Simulation summary

When a free-standing (011) film of 8 cation layers cut from monoclinic (P21/c) Hf0.5Zr0.5O2 (Hf and Zr in alternate planes, with 3 HF taken up on each face per 38 Å² cell) is calculated with r2SCAN+rVV10 (remark: not checked against measurements; sensitive to the arrangement of H), the average cation Bader charge in cation layer 7 (counted from the surface with the higher vacuum level) is 2.67 e and the average cation Bader charge in cation layer 8 (counted from the surface with the higher vacuum level) is 2.72 e.
We ran r2SCAN+rVV10 on an unsupported (011) nanosheet comprising 8 cationic layers of orthorhombic Pca21-HfO2 (polar c axis, bare surfaces) (remark: not checked against measurements; it may have no barrier to the lower form; only metastable) and found that its average cation Bader charge in cation layer 7 (counted from the positive polar surface) is 2.64 e and its average cation Bader charge in cation layer 8 (counted from the positive polar surface) is 2.60 e.